First-principles data

alpha-quartz SiO2, arsenic on the oxygen site (As_{O}), total spin moment of 1 μB in the +2 charge state and 0 μB in the +1 charge state, with a metastable structure in the +2 charge state
functional: r2SCAN meta-GGA
remark: the spin is unsure; a lower state was found; from an extrapolated curve; such values missed their lab check
relaxation energy (charge +2, from the geometry of charge +1): 1.18 eV
Huang Rhys factor (charge +2, from the geometry of charge +1): 51

GaN, vacancy–silicon complex (Vac_{N}–Si_{Ga}), total spin moment of 1 μB in the +3 charge state and 0 μB in the +2 charge state, with a metastable structure in the +3 charge state
functional: r2SCAN meta-GGA
remark: one charge is never the lowest (negative U); the pair isn't bound at some charges; one charge would lose its carrier to a band; from an extrapolated curve; such values missed their lab check
relaxation energy (charge +3, from the geometry of charge +2): 0.68 eV
Huang Rhys factor (charge +3, from the geometry of charge +2): 25

4H-SiC, gold on the silicon site (Au_{Si}), h configuration on the Si sublattice, M(q = +1) = 2 μ_B, M(q = 0) = 3 μ_B
functional: r2SCAN meta-GGA
remark: such values missed their lab check
relaxation energy (charge +1, from the geometry of charge 0): 0.19 eV
Huang Rhys factor (charge +1, from the geometry of charge 0): 2.5
effective phonon energy (charge +1, along the +1/0 configuration coordinate): 54 meV
relaxation energy (charge 0, from the geometry of charge +1): 0.21 eV
Huang Rhys factor (charge 0, from the geometry of charge +1): 2.7
effective phonon energy (charge 0, along the +1/0 configuration coordinate): 59 meV

hexagonal La2O3 (space group P-3m1, #164), manganese on the lanthanum site (Mn_{La}), total spin moment of 3 μB in the +1 charge state and 4 μB in the 0 charge state, with a metastable structure in the 0 charge state
functional: DD-r2SCAN
remark: one charge is never the lowest (negative U); such values missed their lab check
relaxation energy (charge +1, from the geometry of charge 0): 1.49 eV
Huang Rhys factor (charge +1, from the geometry of charge 0): 36
effective phonon energy (charge +1, along the +1/0 configuration coordinate): 38 meV
relaxation energy (charge 0, from the geometry of charge +1): 1.69 eV
Huang Rhys factor (charge 0, from the geometry of charge +1): 44
effective phonon energy (charge 0, along the +1/0 configuration coordinate): 35 meV